CuLu3Sb2Te2 (P-4m2)
functional: SOGGA
calculated band gap: 0.76 eV

BaPbCdO2Cl2 (Cm)
functional: DD-r2SCANH
calculated band gap: 4.95 eV